Calculated properties

Q: What does r2SCAN give for FeCo3Pt4Ni6 in Pm (remark: doubtful: it includes the strain energy of another functional's geometry)?
A: The energy of mixing ΔE_mix (reference states: Co2Pt2Ni3 and Fe2Pt2Ni3, both in space group R-3m) is -8.730 meV atom⁻¹.